Compound; Space group; Method; Result
YAg2Cl5; C2/c; r²SCAN+rVV10; "hole mass mh at 8 degrees from [101] 2.2 m₀; hole mass mh at 8 degrees from [10−1] 4.4 m₀; effective hole mass parallel to b 5.1 m₀"
Cs2RbPbBr5; Immm; r²SCAN+rVV10; "mh* along a 0.21 m₀; effective hole mass parallel to b 1.7 m₀"
Pb3Se2S; Immm; r²SCAN+rVV10; "effective hole mass parallel to b 0.15 m₀; hole effective mass along the c axis 0.15 m₀; mh* along a 0.16 m₀"
BaCdP2O7 (barium cadmium pyrophosphate); P-1; r2SCAN; "hole mass mh at 25 degrees from [1−10] 4.3 m₀; hole mass mh at 12 degrees from [110] 8.0 m₀; hole effective mass perpendicular to the ab plane 40 m₀"
Sr2CeZnS5; Cmc2_1; r2SCAN; "hole effective mass along the c axis 0.73 m₀; mh* along a 1.0 m₀; effective hole mass parallel to b 43 m₀"
Ba2FeO3F; P4/nmm; r²SCAN+U; hole effective mass in the ab plane 0.86 m₀
IrAsP; P2_1/c; r2SCAN; "mh at 9° to the (100) plane normal 0.20 m₀; effective hole mass parallel to b 0.82 m₀; mh at 9° to [001] 0.84 m₀"
Ba(H2S)(SH)2; Pmc2_1; r²SCAN+rVV10; "mh* along a 2.9 m₀; effective hole mass parallel to b 6.4 m₀; hole effective mass along the c axis 10 m₀"
NaCmMo2O8; I-4; r2SCAN; "hole effective mass in the ab plane 12 m₀; hole effective mass along the c axis 43 m₀"
NaLa2OsO6; P21/c; r2SCAN; "hole mass mh at 26 degrees from [101] 2.8 m₀; effective hole mass parallel to b 4.5 m₀; hole mass mh at 9 degrees from [10−1] 7.5 m₀"
(C8H14N2)Cl2; P-1; r²SCAN+rVV10; "mh at 30° to the (100) plane normal 1.4 m₀; hole mass mh at 10 degrees from [10−1] 2.6 m₀; effective mass of holes at 5° to the ac-plane normal 8.5 m₀"
K3USb3Se8; R-3m; r²SCAN+rVV10; hole effective mass in the ab plane 4.8 m₀
NaLi2LaBr6; R3; r²SCAN+rVV10; "hole effective mass in the ab plane 8.2 m₀; hole effective mass along the c axis 2.2 m₀"
C18H12Cl2N2O; P-1; r²SCAN+rVV10; "mh at 4° to [001] 4.8 m₀; mh at 4° to the (100) plane normal 30 m₀"
Rb5P4; C2/m; r²SCAN+rVV10; "mh at 3° to [001] 1.1 m₀; effective hole mass parallel to b 1.3 m₀; mh at 3° to the (100) plane normal 6.6 m₀"
RbGaBr3; P2_1/c; r²SCAN+rVV10; "hole eff. mass (15° from a) 4.0 m₀; hole mass 15° off the ab-plane normal 5.4 m₀; effective hole mass parallel to b 9.1 m₀"